Task: estimate the EAM (force field) result for W₄Ta₃Mo₉ (Pm3̄m) (+1.6% biaxial strain in the (110) plane).
Answer: energy relative to the unstrained cell 10.87 meV/atom and mean in-plane stress, positive in tension 6.569 GPa

Task: estimate the MEAM (force field) result for V₂Pd₃ (I4/mmm) (+1.5% uniaxial strain along [110]).
Answer: energy relative to the unstrained cell 1.059 meV/atom and uniaxial stress, positive in tension 1.575 GPa